Crystal; Space group; Method; Average distance from Gd to its 8 nearest neighbors [angstrom]; Average distance from Y to its 8 nearest neighbors [angstrom]
GdY3Sc4O12; No. 6; DFT-PBEsol; 2.493; 2.470